First-principles data

r2SCAN meta-GGA gives the complex formed by P substituting for S and C substituting for S (P_{S}–C_{S}) in 2H-molybdenum disulfide (P63/mmc) (2H phase, experimental lattice constants, charge state -1, C_3v symmetry) an average C–Mo bond length over 3 bonds to the defect C of 2.012 Å, a P–C bond length at the defect of 2.094 Å and a total spin magnetic moment of 0 Bohr magnetons.